Calculated properties

Formula  Case  Theory  Remark  Result
amorphous In-Ga-Zn oxide (In:Ga:Zn = 3:1:1)  O atom (bonded to 2 In, 1 Ga and 1 Zn at 1.87 to 2.40 Å), defect-free, quenched sample 1  LAK on r2SCAN geometries  such values missed their lab check; a learned potential made the glass  ¹⁷O QCC (C_Q) -2.84 MHz
HfF$_{2}$(OH)⁺ formation from gas-phase HfF$_{3}$(OH) (e⁻ + HfF$_{3}$(OH) → HfF$_{2}$(OH)⁺ + F + 2e⁻)  -  PBE0-D3(BJ)//ωB97X-D3(BJ)  not checked against measurements  thermodynamic energy threshold E$_{thr}$ at 0 K 14.22 eV
non-crystalline In-Zn oxide of metal composition In:Zn = 1:2  Zn atom (bonded to 4 O at 1.90 to 1.99 Å), quenched structure 1, no defects  LAK on r2SCAN geometries  such values missed their lab check; a learned potential made the glass  ⁶⁷Zn quadrupole coupling C_Q (eQV_zz/h) -18.4 MHz
H-terminated Si$_{0.5}$Ge$_{0.5}$(100)-(2×1) (one H per dimer atom)  HfCl4 adsorbed, A = 1.22 nm², P = 10 Pa  transition-state theory on r2SCAN+rVV10  not checked against measurements; one random arrangement of the alloy  log10 θ$_{mol}$,eq (fractional, non-reactive) at 250 °C -8.3
shorted TiC/KNbO$_{3}$/TiC ferroelectric capacitor (tetragonal P4mm film, all layers (001)-oriented)  16 cation planes thick, ending in NbO2 below and KO above, rock-salt TiC strained to fit the film, abrupt single-domain model, at the bottom electrode  LDA on r2SCAN+rVV10 geometries  the same calculation in r2SCAN+rVV10 missed its lab check; the electrode is strained by up to 8.1%; sensitive to the k-mesh; carriers spilled into the film in r2SCAN+rVV10, so barriers and fields reflect a pinned band edge, not the interface; includes any change in the interface's bonding  Φ$_{n}$(P away from electrode) − Φ$_{n}$(P toward electrode) 0.47 eV
V_O + S near the interface of a-SiO$_{2}$ on a-InGaZnO$_{4}$ (model 2)  0.5 Å into the a-InGaZnO$_{4}$ from interface 1  HISS  one site in one model; includes a wider rearrangement of the stack; the same calculation in HSE06 missed its lab check  +2/0 trap level above the valence band edge of amorphous InGaZnO$_{4}$ 1.85 eV
a free-standing (112) film of 8 cation layers cut from tetragonal (P42/nmc) ZrO2  indexed on a 3.6 × 3.6 × 5.2 Å cell, at +1.5% biaxial strain, bare  HSE06 on r2SCAN+rVV10 geometries  not checked against measurements; it may have no barrier to the lower form; only metastable; the k-mesh can miss a band edge  ionization energy averaged over both surfaces 6.98 eV; mean of the top- and bottom-surface EAs 1.98 eV; theoretical bandgap (counting any surface states) 5.00 eV
the gas-phase dissociative electron attachment e⁻ + CuCl(NH2) → CuCl⁻ + NH2  -  ωB97M-V//ωB97X-D3(BJ)  not checked against measurements; the double hybrid and the other functionals disagree  thermodynamic energy threshold E$_{thr}$ at 0 K 1.00 eV
W((CH$_{3}$)$_{3}$CN)(N(CH$_{3}$)$_{2}$)(ads) → W(N(CH$_{3}$)$_{2}$)(ads) + (CH$_{3}$)$_{3}$CN(ads) on W(110)  -  harmonic transition-state theory on r2SCAN+rVV10//rev-vdW-DF2  the same calculation in rev-vdW-DF2 missed its lab check on barriers; an earlier saddle may be higher; the saddle is mainly another motion than the bond's breaking  log10 k$_{f}$(200 °C) in s⁻¹ 7.0; log10 k$_{f}$(300 °C) in s⁻¹ 8.0; log10 k$_{f}$(400 °C) in s⁻¹ 8.7; common logarithm of the rate constant of the back reaction in s⁻¹ per site, at 300 °C and unit coverages 8.5
bare, unpassivated (100) MgO  F atom (bonded to C, and to Mg of the surface; one of 2 alike) of intact adsorbed CF2, at a coverage of 0.71/nm²  r2SCAN ΔSCF on r2SCAN+rVV10 geometries  not checked against measurements; at best metastable, as a reacted form is lower  F 1s binding energy shift relative to F bonded to C in gas-phase CF$_{2}$ -4.92 eV; F 1s initial-state shift vs. C-bound F in CF$_{2}$(g) -2.90 eV; final-state term of ΔBE(F 1s) vs. gas-phase CF$_{2}$ (reference F bonded to C) -2.02 eV
gaseous Al(O)Me  name: methyloxoaluminium  binary-encounter-Bethe (BEB) theory on Hartree-Fock orbitals with an ωB97M-V threshold  not checked against measurements  total electron-impact ionization cross section Q$_{ion}$(70 eV) 7.87 Å²; total electron-impact ionization cross section Q$_{ion}$(100 eV) 7.63 Å²; total electron-impact ionization cross section Q$_{ion}$(200 eV) 6.04 Å²; total electron-impact ionization cross section Q$_{ion}$(500 eV) 3.54 Å²; total electron-impact ionization cross section Q$_{ion}$(1000 eV) 2.14 Å²
reaction Ru(tmm)(CO)3(g) + 11 O3(g) → Ru(s) + 7 CO2(g) + 3 H2(g) + 11 O2(g)  tmm: trimethylenemethane  optB88-vdW//rev-vdW-DF2  this method missed its lab check, putting depositions too far uphill  ΔE$_{rxn}$ (electronic) -38.07 eV; free energy change of the reaction at 200 °C, 1 bar of each gas -44.00 eV; free energy change of the reaction at 300 °C, 1 bar of each gas -45.17 eV; free energy change of the reaction at 400 °C, 1 bar of each gas -46.33 eV